Calculated properties

La₂CoNi₇Zn₂ (space group #187) was studied in PET-OMat-S (machine-learned potential), where its θD from elastic constants equals 344.9 K.

Within DFT (LDA), Co₃NiSi₂ (space group #11) is found to have a θD from elastic constants of 582.2 K.

Within MACE-MPA-0 (machine-learned potential), Ti₃Co₃SiGe₂ (space group #174) is found to have a θD from elastic constants of 457.4 K.

Within DFT-PBEsol, InAlS3 (space group R3c) is found to have a θD from elastic constants of 383.7 K.

Within r2SCAN+D3(BJ)-ATM, In2AlN3 (space group Cm) is found to have a θD from elastic constants of 486.0 K.

Within PET-OMAD-S (machine-learned potential), Al₅P₂As₃ (space group #8) is found to have a θD from elastic constants of 408.3 K.

Within SevenNet-l3i5 (machine-learned potential), Mg₄Cd₃O₇ (space group #12) is found to have a θD from elastic constants of 501.7 K.

Within PET-OMAD-S (machine-learned potential), L12 Pd₃Pt (space group #221) is found to have a θD from elastic constants of 257.0 K.